formula, space group, case, functional, remark, "near-Fermi-level density of states (DOS, window half-width ≈ 0.2 eV) [states/eV per atom]"
AuZn, P213, "(001) surface, 7.5 Å film", r2SCAN+SOC, doubtful, 0.272